Calculated properties

the nickel platinum selenide NiPt₂Se₆ (space group C2/m) (at a temperature of 600 K) was studied in r2SCAN+rVV10, where its median v_g of heat-carrying phonons along the direction of lowest κ equals 0.91 km s⁻¹ and its median phonon scattering time for heat-carrying modes in the direction of poorest heat conduction equals 28 ps.